Simulation summary

## Ca$_3$Pt$_2$ in No. 148
r2SCAN results
bare conduction-electron plasma energy E$_p$: 2.52 eV
minimum unscreened ħω_p over polarizations: 2.30 eV
lowest plasmon frequency: 10.34 eV
plasmonic quality factor −ε$_1$/ε$_2$ at 633 nm: 0.25
fraction of incident sunlight absorbed by an opaque specimen: 47 %
visible light transmittance of a 10 nm film: 40 %

## La$_2$Pd$_2$Si$_3$ in No. 63
r2SCAN results
bare conduction-electron plasma energy E$_p$: 2.27 eV
minimum unscreened ħω_p over polarizations: 1.80 eV
lowest plasmon frequency: 14.25 eV
fraction of incident sunlight absorbed by an opaque specimen: 48 %
visible light transmittance of a 10 nm film: 25 %
spectral width of the hyperbolic regime: 0.00 eV